- amorphous In-Ga oxide (In:Ga = 1:5), O atom (bonded to 1 In and 2 Ga; 2.98 Å from the defect) at an O vacancy holding two H (charge +2; as one H on metal and a hydroxyl; the missing O was bonded to 3 Ga; nearest metals Ga at 1.8 Å, Ga at 2.1 Å, Ga at 2.1 Å, Ga at 3.1 Å and Ga at 3.6 Å): HSE06 on r2SCAN geometries (remark: such values missed their lab check; a learned potential made the glass) quadrupole coupling C_Q of ¹⁷O 6.80 MHz
- hexagonal TaN [P-62m, #189], Mn diffusing by the vacancy mechanism, substitutional on the Ta site, paired with V_Ta: DFT-r2SCAN (remark: not checked against measurements; activation energies built on it missed their lab check) migration barrier (within the (001) plane) 3.93 eV, upper bound on the migration barrier (in all three dimensions) 4.97 eV, top of the highest hop in which the guest moves (above the lowest guest-vacancy pair) 1.10 eV
- monoclinic ZrO2 [P21/c], Mg on Zr's site next to Ti on Zr's site, charge -2: DFT-r2SCAN Bader charge of O (one atom 0.6 Å from the defect's centre) -1.20 e, Bader charge of O (one atom 2.3 Å from the defect's centre) -1.26 e, Bader charge of O (one atom 2.4 Å from the defect's centre) -1.38 e, Bader charge of O (one atom 2.5 Å from the defect's centre) -1.25 e, Bader charge of Zr (one atom 2.7 Å from the defect's centre) 2.65 e, Bader charge of O (mean over 3 atoms 2.9 Å from the defect's centre) -1.34 e
- Ru(0001) (clean), loss peak (mostly the antisymmetric C-H stretch of CH3 bonded to Si) in the infrared difference spectrum (after less before, reacting groups only, field normal to the surface, 20 cm-1 line width) of the step Cl* + SiMe3* → SiMe3Cl (earlier: SiMe3Cl dissociates at its bond to Cl), computational cell 1.0 nm² in area: r2SCAN+rVV10 (remark: not checked against measurements; the product may have lower forms) infrared intensity lost (per cell, as that of one line of the same height) 3.1 km/mol
- near-interface N vacancy complexed with 2 F atoms for SiO2 on the polar faces of GaN, 1.3 Å into the GaN from its (0001) gallium-face interface with SiO2 (interface 1): DFT-r2SCAN (remark: one site in one model; a metastable level in HSE06; the same calculation in HSE06 missed its lab check) transition level above valence band of GaN (0/-1) 1.90 eV
- monoclinic HfO2, space group P21/c, with Si on 3.12% and Ce on 3.12% of cation sites, relaxed lattice parameters and positions (zero stress), one Hf30SiCeO64 SQS, no configurational averaging: DFT (LDA) mean static permittivity (at fixed strain) 18.2, lowest principal static permittivity (at fixed strain) 15.3, middle principal static permittivity (at fixed strain) 18.4, highest principal static permittivity (at fixed strain) 21.1
- reaction AlI3* → AlI2* + I* on Al-terminated θ-CuAl2(001) precovered with 15.7 Al per nm², slab area 1.46 × 10⁻¹⁴ cm² per cell: r2SCAN+rVV10//rev-vdW-DF2 (remark: the same calculation in rev-vdW-DF2 missed its lab check on clean surfaces' barriers) energy of the transition state relative to the gas-phase reactant -1.94 eV
- clean Ge(001)-2×1, neutral S atom on Ge's site, 1.28 nm² cell: RPBE//r2SCAN+rVV10 (remark: r2SCAN+rVV10 missed its lab check; its electronic state is in doubt; may include the trapping of the dopant's carrier) segregation energy from the ninth atomic layer to the fourth atomic layer (between the dimer rows) (negative if favourable) -0.28 eV
- reaction Sc(Me-amd)3(g) + 1/3 Si3H8(g) → ScSi(s) + 3 C2H4(g) + 6 HCN(g) + 35/6 H2(g), Me-amd: N,N'-dimethylacetamidinate: ωB97M-V with measured sublimation enthalpies and rev-vdW-DF2's formation energy of the solid (remark: this method missed its lab check) reaction enthalpy at 298 K 12.14 eV
- 4H-SiC, vanadium dopant on a Si site next to an Al dopant on a Si site, charge-state-specific ground-state geometry: DFT-HSE06 (remark: the pair may not be bound; not checked against measurements) relaxation volume (charge -2, Fermi level at the valence band top) 10.2 Å³, relaxation volume (charge -2, Fermi level at the conduction band bottom) 9.5 Å³, slope of the formation energy with tensile biaxial strain in the (001) plane (charge -2, Fermi level at the valence band top) -246 meV/%, slope of the formation energy with tensile strain under uniaxial stress along [100] (charge -2, Fermi level at the valence band top, minimum over orientations) -98 meV/%, slope of the formation energy with tensile strain under uniaxial stress along [100] (charge -2, Fermi level at the valence band top, maximum over orientations) -95 meV/%
- gas-phase pre-insertion complex of RhCl3 and SiF2 leading to Rh(SiClF2)Cl2, S = 0: ωB97X-D3(BJ) Rh-F distance (additional bond between the two reactants) 2.17 Å, Rh-F Mayer bond order (additional bond between the two reactants) 0.23, total Hirshfeld charge on the first reactant's atoms 0.07 e
- amorphous In-Ga-Zn oxide (In:Ga:Zn = 4:2:3), O atom (of those within 4 Å) whose 1s level changes most at an O vacancy (charge 0): LAK on r2SCAN geometries (remark: such values missed their lab check; a learned potential made the glass; some sites may ionize in a larger cell; some sites include a lasting rearrangement of the glass) size of the quadrupole coupling C_Q of ¹⁷O (mean over the 4 sites where it's bonded to 1 In, 1 Ga and 1 Zn) 3.92 MHz
- amorphous In-Ga-Zn oxide (In:Ga:Zn = 3:2:1), In atom (with a share of the trapped electrons; neighbours O at 2.13, 2.20, 2.23, 2.23 and 2.42 Å; nearest metal Ga at 3.07 Å; 1.98 Å from the defect) at an O vacancy (charge 0; the missing O was bonded to 3 In and 1 Ga; nearest metals Ga at 1.6 Å, In at 2.0 Å, In at 2.6 Å, In at 2.6 Å and In at 3.6 Å): DFT-r2SCAN (remark: not checked against measurements; a learned potential made the glass; with the core hole its sign may differ) initial-state In 1s binding-energy shift (relative to its element's mean in the defect-free film) 0.27 eV, initial-state In 1s binding-energy shift (relative to the same atom without the defect) 0.30 eV
- Si₂Ge≡Ge• centre near the SiO2/relaxed Si0.75Ge0.25(001) interface, 0.9 Å into the Si0.75Ge0.25 from interface 1, total charge 0, reaction: Ge-H → bare Ge + H in a nearby bond: r2SCAN + harmonic transition-state theory (remark: one path at one site in one model; only H's modes are counted, with one too many at the saddle; no tunnelling; the same calculation in HSE06 missed its lab check) kinetic isotope effect on the forward rate, hydrogen over deuterium (at 125 °C) 1.1, kinetic isotope effect on the forward rate, hydrogen over deuterium (at 400 °C) 1.1
- aqueous conversion of [WO3(C2H4NO2)(C2H5NO2)]⁻ (distorted octahedral, singlet, ligand bound by 1 amine N and 2 carboxyl O, protonated at amine N) to [WO2(C2H4NO2)(C2H5NO2)(OH)2]⁻ (octahedral, singlet, ligand bound by 1 amine N and 1 carboxyl O, protonated at amine N), balanced by liquid water; ligand, in any protonation state: glycinate: LC-ωPBE-D3(BJ)/SMD//B3LYP-D4 with no outer waters (remark: not checked against measurements) standard Gibbs energy change at 25 °C 20.2 kJ/mol
- amorphous Ga2O3 (a-Ga2O3), O atom (bonded to 3 Ga; 3.00 Å from the defect) at interstitial H (charge -1; as H on metal; nearest metals Ga at 1.5 Å, Ga at 2.5 Å, Ga at 2.8 Å, Ga at 3.2 Å and Ga at 3.4 Å): DFT-r2SCAN (remark: not checked against measurements; a learned potential made the glass; usually not the lowest form at this charge; without the cell's charged background, about 0.2 eV higher per unit of positive charge; with the core hole its sign may differ) initial-state O 1s binding-energy shift (relative to its element's mean in the defect-free film) -0.48 eV, initial-state O 1s binding-energy shift (relative to the same atom without the defect) -0.64 eV
- polar orthorhombic (Pca21) ZrO2 with uncompensated vacancies on 1.56% of the O sites, clamped to the polar phase's (111) plane at 0% biaxial strain, in its own lowest orientation, Zr32O63 cell: r2SCAN+rVV10 volume per cation site 33.83 Å³, mean in-plane stress (positive if tensile) 0.0 GPa
- amorphous phase of In-Ga-Zn-O with 1:3:6 cation stoichiometry, O atom (bonded to 2 Ga and 2 Zn; 3.05 Å from the defect) at an O vacancy (charge +2; the missing O was bonded to 1 Ga and 3 Zn; nearest metals Zn at 1.7 Å, Ga at 2.3 Å, Ga at 2.6 Å, Zn at 2.8 Å and Zn at 2.8 Å): DFT-r2SCAN (remark: not checked against measurements; a learned potential made the glass; includes a lasting rearrangement of the glass; without the cell's charged background, about 0.2 eV higher per unit of positive charge; with the core hole its sign may differ) initial-state O 1s binding-energy shift (relative to its element's mean in the defect-free film) 0.54 eV, initial-state O 1s binding-energy shift (relative to the same atom without the defect) -0.30 eV
- hexagonal MoP [P-6m2, #187], Ta diffusing by the vacancy mechanism, substitutional on the Mo site, paired with V_Mo: DFT-r2SCAN (remark: a structure wasn't relaxed in its final electronic state) Bader charge of Ta (in the lowest state) 1.42 e, magnetic moment of Ta (in the lowest state) 0 μB, relaxation volume (in the lowest state) 0.1 Å³, shortest Ta-P distance (in the lowest state) 2.43 Å
- beta-Si3N4, P-P pair (PSi–PSi), spin magnetic moments of 1 and 0 μB in charge states -1 and -2, respectively: DFT-HSE06 (remark: it has rearranged away from the named sites; one charge is never the lowest (negative U); such values missed their lab check) emission width at 0 K (hole capture at charge -2) 0.64 eV
- α-cristobalite SiO2(101) with 4.9 single silanols per nm², band of the bend of CH bonded to two C and Ru (mixed with the C-C stretch of CH bonded to two C and Ru; the highest in wavenumber of 5 such; 2 modes per cell) at the reacting site before the step O-Ru(C5H5)* + H2O → O-Ru(OH)* + CpH (earlier: RuCp2 binds at O-H and loses Cp as CpH), 1.6 nm² cell: DFT-PBEsol (remark: not checked against measurements) infrared intensity (per cell, field normal to the surface) 0.7 km/mol
- a single Os adatom on graphene: DFT-PBEsol (remark: the same calculation in r2SCAN+rVV10 missed its lab check on barriers) hopping diffusion barrier in the easiest direction 0.653 eV
- hydroxylated wurtzite ZnO (10-10) with terminal OH, bridging OH and H2O densities of 3.0, 3.0 and 3.0 nm⁻² respectively, reaction O-H* + AlCl3 → O-AlCl2* + HCl (first ligand exchange), slab model with a 1.34 nm² lateral cell: rev-vdW-DF2//r2SCAN+rVV10 (remark: not checked against measurements; other bonds change too) adsorption energy before reaction (negative if bound) -2.23 eV, reaction energy (from the separated reactants to the separated products) -1.56 eV, reaction energy (from the separated reactants to the adsorbed products, before desorption) -1.83 eV, desorption energy of the gaseous product 0.27 eV
- InAlP2 [P-4m2], interstitial Co: DFT-r2SCAN (remark: a lower state may be missing) local moment on the Co atom (charge 0, in its PAW sphere) 1.04 μB